r2SCAN+rVV10 gives one Cd atom on free-standing graphene with a divacancy whose 4 rim atoms are replaced by N and O in turn (at the transition state for passing through) a deformation energy of the sheet of 1.54 eV.

r2SCAN+rVV10 predicts that one Cs adatom on free-standing monolayer 1H-MoS₂ with three vacant S columns around one ring (saddle-point geometry for through-sheet diffusion) has a deformation energy of the sheet of 2.91 eV.

r2SCAN+rVV10 predicts that one Ar atom on free-standing monolayer 1H-WSe₂ with a double Se vacancy spanning both faces at minimum separation (TS geometry for crossing the membrane) (remark: bonds of the sheet break open; new bonds form within the sheet) has a deformation energy of the sheet of 3.91 eV, a net spin moment of 0.00 μB, a size of the largest atomic moment that opposes the main one (in its PAW sphere) of 0.45 μB and a size of the largest atomic moment (in its PAW sphere) of 0.45 μB.